Simulation summary

According to GFN1-xTB (tight binding), SnPb2Si13 (P-42m) has a polycrystalline shear modulus in the Voigt-Reuss-Hill approximation of 30.24 GPa, an aggregate Young's modulus Y (VRH) of 79.64 GPa, an elastic stiffness coefficient c11 of 102.0 GPa, an elastic stiffness coefficient c12 of 56.55 GPa, an elastic stiffness coefficient c13 of 57.36 GPa and an elastic stiffness coefficient c33 of 105.3 GPa.
At the MACE-MPA-0 (machine-learned potential) level, Cd5Be3S7Te (Cm) shows a polycrystalline shear modulus in the Voigt-Reuss-Hill approximation of 22.01 GPa, an aggregate Young's modulus Y (VRH) of 57.96 GPa, a Poisson's ratio (Hill) of 0.317, a longitudinal sound speed in the polycrystalline material of 4.313 km/s, a transverse acoustic velocity vT in polycrystalline form of 2.233 km/s and a Debye temperature derived from elastic moduli of 265.1 K.
According to DFT-PBEsol, rhombohedral CuF₆Y (R3̄) has a polycrystalline shear modulus in the Voigt-Reuss-Hill approximation of 22.89 GPa, an aggregate Young's modulus Y (VRH) of 48.62 GPa, an elastic stiffness coefficient c11 of 41.23 GPa, an elastic stiffness coefficient c12 of -11.85 GPa, an elastic stiffness coefficient c13 of 19.24 GPa and an elastic stiffness coefficient c33 of 69.30 GPa.
According to PET-OMat-S (machine-learned potential), trigonal Co₃GeZn₂ (P3̄m1) has a polycrystalline shear modulus in the Voigt-Reuss-Hill approximation of 76.45 GPa, an aggregate Young's modulus Y (VRH) of 199.5 GPa, an elastic stiffness coefficient c11 of 293.2 GPa, an elastic stiffness coefficient c12 of 125.8 GPa, an elastic stiffness coefficient c13 of 96.47 GPa and an elastic stiffness coefficient c33 of 311.1 GPa.
According to DFT-r2SCAN, cubic PdY (Pm3̄m) has a polycrystalline shear modulus in the Voigt-Reuss-Hill approximation of 34.07 GPa, an aggregate Young's modulus Y (VRH) of 91.49 GPa, a Poisson's ratio (Hill) of 0.343, a longitudinal sound speed in the polycrystalline material of 4.339 km/s, a transverse acoustic velocity vT in polycrystalline form of 2.122 km/s and a Debye temperature derived from elastic moduli of 255.5 K.
According to DFT (LDA), NaCdF3 (R3c) (on the lattice of NaHgF3) (remark: doubtful: it relaxed to a cell whose proportions differ from the given one's by over 8%) has a polycrystalline shear modulus in the Voigt-Reuss-Hill approximation of 19.25 GPa, an aggregate Young's modulus Y (VRH) of 52.19 GPa, an elastic stiffness coefficient c11 of 113.5 GPa, an elastic stiffness coefficient c12 of 60.51 GPa and an elastic stiffness coefficient c13 of 44.87 GPa.
According to SevenNet-l3i5 (machine-learned potential), tetragonal Cu₂La₃ (I4/mmm) (remark: doubtful: it relaxed to a cell whose proportions differ from the given one's by over 8%) has a polycrystalline shear modulus in the Voigt-Reuss-Hill approximation of 12.11 GPa, an aggregate Young's modulus Y (VRH) of 33.20 GPa, an elastic stiffness coefficient c11 of 60.32 GPa, an elastic stiffness coefficient c12 of 29.83 GPa, an elastic stiffness coefficient c13 of 34.19 GPa and an elastic stiffness coefficient c33 of 69.27 GPa.
At the PET-OMat-S (machine-learned potential) level, hexagonal CuPdSr₄Zn₂ (P6̄2m) shows a polycrystalline shear modulus in the Voigt-Reuss-Hill approximation of 15.95 GPa, an aggregate Young's modulus Y (VRH) of 40.64 GPa, a highest Γ-point phonon frequency of the simulation cell of 190.5 cm^-1, a ΔE vs. P6̄m2 order of -4.917 meV/atom, a Poisson's ratio (Hill) of 0.274 and a longitudinal sound speed in the polycrystalline material of 3.595 km/s.
According to MACE-MPA-0 (machine-learned potential), tetragonal Ag₈Ni (I4/mmm) has a polycrystalline shear modulus in the Voigt-Reuss-Hill approximation of 29.06 GPa, an aggregate Young's modulus Y (VRH) of 78.57 GPa, an elastic stiffness coefficient c11 of 136.2 GPa, an elastic stiffness coefficient c12 of 48.93 GPa, an elastic stiffness coefficient c13 of 78.97 GPa and an elastic stiffness coefficient c33 of 108.1 GPa.
According to SevenNet-0 (machine-learned potential), rhombohedral Ir₄Mg₃V (R3̄m) has a polycrystalline shear modulus in the Voigt-Reuss-Hill approximation of 45.73 GPa, an aggregate Young's modulus Y (VRH) of 127.8 GPa, an elastic stiffness coefficient c11 of 279.6 GPa, an elastic stiffness coefficient c12 of 155.2 GPa, an elastic stiffness coefficient c13 of 159.1 GPa and an elastic stiffness coefficient c33 of 372.5 GPa.
According to EAM (force field), tetragonal Co₄Fe₃Ni₅ (P4/mmm) has a polycrystalline shear modulus in the Voigt-Reuss-Hill approximation of 61.43 GPa, an aggregate Young's modulus Y (VRH) of 163.4 GPa, an elastic stiffness coefficient c11 of 194.6 GPa, an elastic stiffness coefficient c12 of 143.8 GPa, an elastic stiffness coefficient c13 of 142.7 GPa and an elastic stiffness coefficient c33 of 194.7 GPa.
At the PET-OMat-S (machine-learned potential) level, monoclinic Fe₂NiRh₆Ti₃ (C2/m) shows a polycrystalline shear modulus in the Voigt-Reuss-Hill approximation of 83.70 GPa, an aggregate Young's modulus Y (VRH) of 211.1 GPa, a Poisson's ratio (Hill) of 0.261, a longitudinal sound speed in the polycrystalline material of 5.244 km/s, a transverse acoustic velocity vT in polycrystalline form of 2.981 km/s and a Debye temperature derived from elastic moduli of 412.5 K.